MACE-MPA-0 (machine-learned potential) predicts that thortveitite-type Mg$_{2}$As$_{2}$O$_{7}$ has an E$_{f}$ of -2.0 eV/atom.
MS0 predicts that the Nb-Ag compound Nb$_{5}$Ag$_{3}$ (Cmm2) (remark: doubtful: it includes the strain energy of another functional's geometry) has an E$_{f}$ of 0.1 eV/atom.
DFT-HSE06 predicts that Mo4TiSSe9 (P3m1) (remark: doubtful: it includes the strain energy of another functional's geometry) has an E$_{f}$ of -0.6 eV/atom.
optPBE-vdW predicts that zirconium niobium platinum sulfide (Zr$_{2}$NbPtS$_{8}$) (Imm2) (remark: doubtful: it includes the strain energy of another functional's geometry) has an E$_{f}$ of -1.1 eV/atom.
DFT-r2SCAN predicts that the Ta-Nb-W-Co compound TaNb$_{5}$W$_{4}$Co$_{2}$ (I4mm) (remark: doubtful: a missing or small moment may come from starting with too little spin, or none) has an E$_{f}$ of 0.0 eV/atom.
DFT-r2SCAN predicts that niobium sulfide (Nb$_{2}$S$_{5}$) (Pmma) has an E$_{f}$ of -0.7 eV/atom.
rev-vdW-DF2 gives Bi6S2Se2Te5 (C2/m) an E$_{f}$ of -0.3 eV/atom.
DFT-PBEsol gives HfNiGeSi (P4/nmm) an E$_{f}$ of -0.7 eV/atom.
PET-OMAD-S (machine-learned potential) predicts that the Sc-Au-Cd compound ScAuCd (P4/mmm) has an E$_{f}$ of -0.5 eV/atom.
PET-OMat-S (machine-learned potential) gives Pt4GeSe5 (R-3m) an E$_{f}$ of 0.0 eV/atom.
WC gives CsCN (Pmmn) an E$_{f}$ of -0.3 eV/atom. Experiment gives CsCN (Pm-3m) a formation enthalpy of -27 kcal/mol (298 K).
DFT-HSE06 gives Hg$_{3}$SnSeTe$_{3}$ (R3m) (remark: doubtful: it includes the strain energy of another functional's geometry) an E$_{f}$ of -0.2 eV/atom.
r2SCAN+D3(BJ) gives C4H6Cl10Ge4 (P-1) an E$_{f}$ of -0.7 eV/atom.
SCAN gives the Ta-Co-Ga compound TaCo$_{2}$Ga (P4/mmm) an E$_{f}$ of -0.3 eV/atom.
DFT (LDA) predicts that Ba$_{4}$SbTe$_{2}$Cl (I4/mmm) (remark: doubtful: it includes the strain energy of another functional's geometry) has an E$_{f}$ of -1.7 eV/atom.
SevenNet-0 (machine-learned potential) gives the Co-Al compound Co$_{5}$Al$_{2}$ (R-3m) an E$_{f}$ of -0.3 eV/atom.
DFT-HSE06 gives Li2MgZnN2 (R3m) (remark: doubtful: it includes the strain energy of another functional's geometry) an E$_{f}$ of -0.5 eV/atom.
DFT-HSE06 predicts that the Mg-Sc-Bi compound MgScBi (P4/nmm) (remark: doubtful: it includes the strain energy of another functional's geometry) has an E$_{f}$ of -0.5 eV/atom.
DFT (LDA) predicts that iridium thallium bismuth oxide (IrTl$_{2}$BiO$_{8}$) (Cmmm) (remark: doubtful: it includes the strain energy of another functional's geometry) has an E$_{f}$ of -1.0 eV/atom.
DFT-PBEsol gives the Ag-Ni-In compound Ag$_{12}$NiIn$_{3}$ (P4/mmm) an E$_{f}$ of 0.0 eV/atom.
r2SCAN+D3(BJ)-ATM gives Hf5C4O (Immm) an E$_{f}$ of -1.5 eV/atom.
mBEEF gives Ti$_{2}$VS$_{2}$Se$_{4}$ (P3m1) (remark: doubtful: it includes the strain energy of another functional's geometry) an E$_{f}$ of -0.9 eV/atom.
RPA@PBEsol predicts that AlB2-type CrB2 (P6/mmm) (remark: doubtful: it includes the strain energy of another functional's geometry) has an E$_{f}$ of -0.3 eV/atom. Measurements on it find a formation enthalpy of -31 kcal/mol (C32, hexagonal).
MS0 gives bismuth niobium oxide (BiNbO$_{4}$) (I4$_{1}$/amd) an E$_{f}$ of -2.2 eV/atom.